Within r2SCAN+rVV10, the etch step (*Ge)2Ge(OH)2 + H2O(g) → (*Ge)Ge(OH)3 + *GeH (H2O breaking the Ge-Ge back bond; once the site has reacted with 1 H2O) on (100)-(2×1) Si$_{0.5}$Ge$_{0.5}$ with one H on each dimer atom (1.22 nm² slab cell) (remark: this method missed its lab check on barriers; one random arrangement of the alloy) is found to have an activation barrier relative to the adsorbed state of 1.55 eV, a transition-state energy relative to the separated reactants of 1.05 eV and an activation barrier in the reverse direction of 0.90 eV.

An In atom (bonded to 5 O; 2.66 Å from the defect) at interstitial H (charge +1; as a hydroxyl; nearest metals Ga at 2.5 Å, In at 2.7 Å, In at 2.7 Å, In at 2.8 Å and Zn at 3.1 Å) in low-density amorphous InGaZnO$_{4}$ (5.53 g/cm³) was studied in LAK on r2SCAN geometries (remark: such values missed their lab check, which had only other elements; a learned potential made the glass), where its ¹¹⁵In quadrupolar coupling constant C_Q equals 96 MHz.

Within DFT (LDA), wurtzite Al$_{0.67}$Sc$_{0.33}$N with 2.08% B on the cation sublattice (relaxed lattice parameters and positions (zero stress), one Al$_{31}$Sc$_{16}$BN$_{48}$ SQS, no configurational averaging) (remark: the same calculation in r2SCAN+rVV10 missed its lab check) is found to have an electromechanical coupling factor kt² of 27.0 %.

Within RPBE ΔSCF on r2SCAN+rVV10 geometries, a C atom (bonded to H and 2 C, and to 2 Mo of the surface; one of 2 alike) of intact adsorbed pyrrole on bare Mo(110) (coverage 0.89 per nm²) (remark: not checked against measurements) is found to have a core-level C 1s binding-energy shift (relative to C bonded to H and 2 C in gaseous pyrrole, after adding the adsorbate-free surface's work function) of -1.06 eV.